Computed values

[r²SCAN+rVV10] a-SiO2 terminated by OH at an areal density of 4.1 nm⁻², band of the torsion of OH bonded to Si (one mode per cell) at the reacting site before the step O-H* + O-SiMe2(NMe2)* → (O)2SiMe2* + HNMe2 (earlier: SiMe2(NMe2)2 binds at O-H and loses NMe2 as HNMe2), A_cell = 1.5 nm² (remark: one small patch, and a learned potential made the glass): assigned motion's contribution to the vibrational band = 79 %